Simulation summary

| Formula | Space group | Theory | E_f [eV per atom] |
|---|---|---|---|
| AuPa₃ | Cccm, no. 66 | r2SCAN | 0.03 |